First-principles data

CuAuZn$_5$ [Imma]; r²SCAN; worst-axis resistivity scaling figure of merit ρ$_0$ × λ 16.1 ×10⁻¹⁶ Ω m²
HfRhCuZn [I-4m2]; r²SCAN; worst-axis resistivity scaling figure of merit ρ$_0$ × λ 83.8 ×10⁻¹⁶ Ω m²
LiEuAs [Pnma]; r²SCAN; worst-axis resistivity scaling figure of merit ρ$_0$ × λ 219 ×10⁻¹⁶ Ω m²; spin polarization P of the electric current 100 %
Sc3HfPd4 [R-3m]; r²SCAN; worst-axis resistivity scaling figure of merit ρ$_0$ × λ 12.3 ×10⁻¹⁶ Ω m²
Zr6IrSn2 [P-62m]; r²SCAN; worst-axis resistivity scaling figure of merit ρ$_0$ × λ 29.4 ×10⁻¹⁶ Ω m²
SrPdSn [Pnma]; r²SCAN; worst-axis resistivity scaling figure of merit ρ$_0$ × λ 32.1 ×10⁻¹⁶ Ω m²
CoRh$_3$ [P6$_3$/mmc]; r²SCAN; worst-axis resistivity scaling figure of merit ρ$_0$ × λ 9.17 ×10⁻¹⁶ Ω m²; spin polarization P of the electric current 2 %
Pd6SiBi2 [Immm]; r²SCAN; worst-axis resistivity scaling figure of merit ρ$_0$ × λ 26.1 ×10⁻¹⁶ Ω m²
Ca$_2$Au$_3$Ga$_2$ [Cmcm]; r²SCAN; worst-axis resistivity scaling figure of merit ρ$_0$ × λ 28.6 ×10⁻¹⁶ Ω m²
LaTiAs [P4/nmm]; r²SCAN; worst-axis resistivity scaling figure of merit ρ$_0$ × λ 67.9 ×10⁻¹⁶ Ω m²
Sc4CS2 [Cmmm]; r²SCAN; worst-axis resistivity scaling figure of merit ρ$_0$ × λ 32.3 ×10⁻¹⁶ Ω m²
SrMg$_2$Pd [Cmcm]; r²SCAN; worst-axis resistivity scaling figure of merit ρ$_0$ × λ 26.9 ×10⁻¹⁶ Ω m²
PtAuSe$_4$ [C2/m]; r²SCAN+rVV10; worst-axis resistivity scaling figure of merit ρ$_0$ × λ 47.7 ×10⁻¹⁶ Ω m²
CaCuSi [Imm2]; r²SCAN; worst-axis resistivity scaling figure of merit ρ$_0$ × λ 41.3 ×10⁻¹⁶ Ω m²
ScPtAu$_2$ [I4/mmm]; r²SCAN; worst-axis resistivity scaling figure of merit ρ$_0$ × λ 16.0 ×10⁻¹⁶ Ω m²
YScPt$_2$Ga$_4$ [Amm2]; r²SCAN; worst-axis resistivity scaling figure of merit ρ$_0$ × λ 23.3 ×10⁻¹⁶ Ω m²
Mg$_2$Rh$_2$In$_3$ [C2/m]; r²SCAN; worst-axis resistivity scaling figure of merit ρ$_0$ × λ 26.8 ×10⁻¹⁶ Ω m²
ErPdPb [P$\bar{6}$2m]; r²SCAN; worst-axis resistivity scaling figure of merit ρ$_0$ × λ 67.4 ×10⁻¹⁶ Ω m²
K3Ba3IrO8 [R-3m]; r²SCAN; worst-axis resistivity scaling figure of merit ρ$_0$ × λ 118 ×10⁻¹⁶ Ω m²; spin polarization P of the electric current 100 %
CaY2CBi [P4/mmm]; r²SCAN; worst-axis resistivity scaling figure of merit ρ$_0$ × λ 23.2 ×10⁻¹⁶ Ω m²
Sc8SiTe4Se3 [R-3m]; r²SCAN; worst-axis resistivity scaling figure of merit ρ$_0$ × λ 43.2 ×10⁻¹⁶ Ω m²
Ni3Bi2 [Ibam]; r²SCAN; worst-axis resistivity scaling figure of merit ρ$_0$ × λ 37.0 ×10⁻¹⁶ Ω m²
SrNiGe$_2$ [R$\bar{3}$m]; r²SCAN; worst-axis resistivity scaling figure of merit ρ$_0$ × λ 30.6 ×10⁻¹⁶ Ω m²
La$_4$YAg [P4/mmm]; r²SCAN; worst-axis resistivity scaling figure of merit ρ$_0$ × λ 48.0 ×10⁻¹⁶ Ω m²; spin polarization P of the electric current -30 %